We ran HSE06 hybrid DFT on Ta on Hf's site next to a vacancy of O in HfZrO4 (space group Pc) (polar orthorhombic phase, Hf and Zr in alternate (001) planes, charge -2, spin 1/2, on the O site with 1 Hf and 2 Zr at a mean 2.11 Å, about C1 symmetry, nucleus: Zr with 6 O at 2.16 to 2.46 Å and 1 Ta at 2.83 Å, 2.83 Å from the atom with the most spin) (remark: hardly checked against measurements for such a metal; the isotropic part is numerically unsure by about 3 MHz; the isotropic part lacks core polarization) and found that its isotropic ⁹¹Zr hyperfine coupling a is 20.6 MHz.

When a surface Hf atom (bonded to 3 O and 4 F, and to F of the adsorbate; 2.2 Å below the adsorbate-free surface's top heavy atom) beside intact adsorbed CHF3 on fluorinated monoclinic HfO$_{2}$($\bar{1}$11) surface (18.3 F/nm²) (coverage 0.76 per nm²) is calculated with HSE06 ΔSCF on r2SCAN+rVV10 geometries (remark: its lab check passed, but had no case like this; the surface is metastable, as it has a lower form; less sure for a transition metal in a compound), the core-level Hf 4f7/2 binding-energy shift (relative to the substrate's own line) is 1.16 eV.